First-principles data

ErNiSb2 in P4/nmm, #129 was studied in r²SCAN, where its volume equals 21.7 Å^3/atom.